Simulation summary

At the r²SCAN level, Sc3MnB7 (Cmcm) shows a ⟨q_Bader⟩(Sc) of 1.59 e, a ⟨q_Bader⟩(Mn) of 0.62 e and a ⟨q_Bader⟩(B) of -0.77 e. According to r²SCAN, monoclinic CaSn(PO4)2 (C2/c) has a ⟨q_Bader⟩(Ca) of 1.70 e, a ⟨q_Bader⟩(Sn) of 2.72 e, a ⟨q_Bader⟩(P) of 3.88 e and a ⟨q_Bader⟩(O) of -1.52 e. According to r²SCAN, hexagonal Sc6AlTe2 (scandium aluminum telluride) (P-62m) has a ⟨q_Bader⟩(Sc) of 1.15 e, a ⟨q_Bader⟩(Al) of -3.08 e and a ⟨q_Bader⟩(Te) of -1.91 e. According to r²SCAN+rVV10, La5Si5I3 (C2/m) has a ⟨q_Bader⟩(La) of 1.46 e, a ⟨q_Bader⟩(Si) of -1.02 e and a ⟨q_Bader⟩(I) of -0.73 e. At the r²SCAN level, Y2Au4CdIn (P4/mmm) shows a ⟨q_Bader⟩(Y) of 1.80 e, a ⟨q_Bader⟩(Au) of -1.07 e, a ⟨q_Bader⟩(Cd) of 0.30 e and a ⟨q_Bader⟩(In) of 0.40 e. At the r²SCAN+U+rVV10 level, Cr(NH3)3Br3 (P-1) shows a ⟨q_Bader⟩(Cr) of 1.65 e, a ⟨q_Bader⟩(N) of -1.20 e, a ⟨q_Bader⟩(H) of 0.43 e and a ⟨q_Bader⟩(Br) of -0.64 e. According to r²SCAN, tetragonal Mg4Pd15Sb (magnesium palladium antimonide) (P4/mmm) has a ⟨q_Bader⟩(Mg) of 1.62 e, a ⟨q_Bader⟩(Pd) of -0.48 e and a ⟨q_Bader⟩(Sb) of 0.70 e. According to r²SCAN, WC-type molybdenum monocarbide has a ⟨q_Bader⟩(Mo) of 1.33 e and a ⟨q_Bader⟩(C) of -1.33 e.